{"formula": "Hf2S3Se", "sg": "Pm", "xc": "r²SCAN+rVV10", "calculated band gap [eV]": 1.15}
{"formula": "PdNb2Te6", "sg": "C2/m", "xc": "rev-vdW-DF2", "calculated band gap [eV]": 0.00}
{"formula": "Co2Al3", "sg": "R-3m", "xc": "hybrid DFT (HSE06)", "calculated band gap [eV]": 0.00}
{"formula": "Ba4SiGe", "sg": "R-3m", "case": "(11-20) surface, 5.5 Å film", "xc": "DFT (PBEsol)", "calculated band gap [eV]": 0.16}
{"formula": "Ti3Pt4Bi4", "sg": "I-42m", "xc": "DFT (LDA)", "calculated band gap [eV]": 0.28}
{"formula": "CuHg2AlSe4", "sg": "I-4", "xc": "B3PW91", "calculated band gap [eV]": 1.09}
{"formula": "PdNi4Cu4", "sg": "I4/mmm", "case": "(110) surface plane, 10.7 Å film", "xc": "r²SCAN+rVV10", "calculated band gap [eV]": 0.00}
{"formula": "Co2PtAl3", "sg": "P4/mmm", "case": "(110) surface plane, 7.9 Å film", "xc": "DFT (PBEsol)", "calculated band gap [eV]": 0.00}
{"formula": "FeCoNi3", "sg": "Cmcm", "case": "(010) surface plane, 17.3 Å film", "xc": "DFT (PBEsol)", "calculated band gap [eV]": 0.00}
{"formula": "ordered Sr0.5Ca0.5CrO4", "sg": "I-4m2", "case": "(100) surface plane, 11.1 Å film", "xc": "SG4", "calculated band gap [eV]": 2.50}
{"formula": "Pd3Ni3Ge2Si", "sg": "P-62m", "case": "(10-10) surface plane, 5.4 Å film", "xc": "DFT (PBEsol)", "calculated band gap [eV]": 0.00}
{"formula": "Hf3NbAl2C2", "sg": "P3m1", "xc": "DFT (r2SCAN)", "calculated band gap [eV]": 0.00}
{"formula": "ordered PtS0.75Se0.75Te0.5", "sg": "Cm", "case": "sheet, 1 layer", "xc": "DFT (LDA)", "remark": "doubtful: the gap is so narrow that the bands may be crossed or inverted", "calculated band gap [eV]": 0.11}
{"formula": "AuAsTe", "sg": "Pca21", "xc": "HSE06+D3", "calculated band gap [eV]": 0.67}
{"formula": "Sr4CdInAg8Ga6", "sg": "I-42m", "xc": "OFR2", "calculated band gap [eV]": 0.00}
{"formula": "SnAs", "sg": "R3m", "case": "sheet, 3 layers", "xc": "HSEsol+SOC", "calculated band gap [eV]": 0.55}
{"formula": "Ca3RhGa3Ge2", "sg": "P-62m", "case": "(10-10) surface, 5.9 Å film", "xc": "hybrid DFT (HSE06)", "calculated band gap [eV]": 0.00}
{"formula": "Au8Al", "sg": "I4/mmm", "case": "(101) surface plane, 10.8 Å film", "xc": "DFT (LDA)", "calculated band gap [eV]": 0.00}
{"formula": "Y3NiIn3Sn2", "sg": "P-62m", "xc": "hybrid DFT (HSE06)", "calculated band gap [eV]": 0.00}
{"formula": "ordered Hf0.6Zr0.4S1.6Te0.4", "sg": "Cm", "case": "sheet, 2 layers", "xc": "HSE12", "calculated band gap [eV]": 0.76}
{"formula": "Sn3PbF12", "sg": "P4/mmm", "xc": "DFT (r2SCAN)", "remark": "doubtful: the cell's symmetry or starting geometry may have kept it from a lower structure", "calculated band gap [eV]": 0.82}
{"formula": "TaIrZn2", "sg": "F-43m", "case": "(110) surface plane, 10.9 Å film", "xc": "hybrid DFT (HSE06)", "calculated band gap [eV]": 0.00}
{"formula": "Mn3Au4", "sg": "I4/mmm", "xc": "AM05", "remark": "not the ground state", "calculated band gap [eV]": 0.00}
{"formula": "La2Os4GaCu3C2", "sg": "I4mm", "xc": "HSEsol+SOC", "calculated band gap [eV]": 0.00}
{"formula": "BaNiGe", "sg": "Pnma", "case": "(100) surface plane, 11.7 Å film", "xc": "hybrid DFT (HSE06)", "calculated band gap [eV]": 0.00}
{"formula": "Ru2RhAl3", "sg": "P-3m1", "case": "(10-10) surface, 7.3 Å film", "xc": "hybrid DFT (HSE06)", "calculated band gap [eV]": 0.00}
{"formula": "MgCdO2", "sg": "Pmmn", "case": "(010) surface, 9.0 Å film", "xc": "hybrid DFT (HSE06)", "calculated band gap [eV]": 2.75}
{"formula": "ordered In0.75Ga0.25Sb0.5As0.5", "sg": "Amm2", "xc": "HISS+SOC", "calculated band gap [eV]": 0.66}
{"formula": "CuHfNS", "sg": "R-3m", "case": "(11-20) surface plane, 5.4 Å film", "xc": "r²SCAN+D3(BJ)-ATM", "calculated band gap [eV]": 0.67}
{"formula": "Pb6Se2SBr6", "sg": "C2/m", "xc": "r²SCANh", "calculated band gap [eV]": 2.23}
{"formula": "Pd8AuSn6", "sg": "R-3", "case": "(10-11) surface, 12.4 Å film", "xc": "hybrid DFT (HSE06)", "calculated band gap [eV]": 0.00}
{"formula": "BaCaPt", "sg": "P4/nmm", "case": "(100) surface plane, 4.7 Å film", "xc": "HSE03", "calculated band gap [eV]": 0.00}